Calculated properties

1. free-standing (100) slab of monoclinic (P21/c) Hf0.5Zr0.5O2 with 6 cation layers, Hf/Zr alternating plane by plane, εxx = εyy = -1.5%, unpassivated: r2SCAN+rVV10 (remark: not checked against measurements) mean cation Bader charge in cation layer 1 (counted from the surface, mean of both faces) 2.58 e, mean cation Bader charge in cation layer 2 (counted from the surface, mean of both faces) 2.65 e, mean cation Bader charge in cation layer 3 (counted from the surface, mean of both faces) 2.66 e
2. free-standing (-111) slab of monoclinic (P21/c) HfO2 with 5 cation layers, 2 F in place of one O, substitution density 1 per 44 Å² on each surface: r2SCAN+rVV10 (remark: not checked against measurements) mean cation Bader charge in cation layer 1 (counted from the surface, mean of both faces) 2.67 e, mean cation Bader charge in cation layer 2 (counted from the surface, mean of both faces) 2.66 e, mean cation Bader charge in cation layer 3 (counted from the surface, mean of both faces) 2.65 e
3. free-standing (111) slab of cubic (Fm-3m) ZrO2 with 5 cation layers, 4 H2O adsorbed on each surface per 45 Å² cell: r2SCAN+rVV10 (remark: not checked against measurements; the film left that phase as it relaxed, and what it became depends on the search) mean cation Bader charge in cation layer 1 (counted from the surface, mean of both faces) 2.69 e, mean cation Bader charge in cation layer 2 (counted from the surface, mean of both faces) 2.69 e, mean cation Bader charge in cation layer 3 (counted from the surface, mean of both faces) 2.69 e